Task: estimate the LAK result for cubic AgSb (Fm-3m, no. 225).
Answer: atomic volume 26 Å³/atom

Q: What does HSE give for Na2LiTaS4 (P-42m) (remark: without LO-TO splitting)?
A: The highest phonon wavenumber at q = 0 (without LO–TO splitting) is 444 cm^-1.

Q: What does LDA (VWN) give for cubic La3CAs (Pm-3m, no. 221)?
A: The DOS within ~0.2 eV of E_F is 0.755 states/eV per atom.

Task: estimate the GGA-PBEsol result for orthorhombic Ta6Ni3Pt (Amm2, no. 38) (remark: doubtful: it relaxed to a cell whose proportions differ from the given one's by over 8%).
Answer: DOS within ~0.4 eV of E_F 0.803 states/eV per atom, highest Gamma-point phonon wavenumber of the calculated cell 208.8 cm^-1 and E_mix (ref. Ta3Ni2 and Ta3Pt2, both I4/mmm) -0.421 meV/atom